1. mono-H-terminated diamond(100)-(2×1) with one H per dimer atom, etch step (*C)2(*CH)CH + NF2(g) → (*C)2(*CH)C• + NHF2(g) (NF2• taking H), in-plane cell area of 1.01 nm²: rev-vdW-DF2//r2SCAN+rVV10 (remark: not checked against measurements; the product is barely a minimum) reaction energy (from the separated reactants to the adsorbed products, before desorption) 0.79 eV, desorption energy of the gaseous product 0.52 eV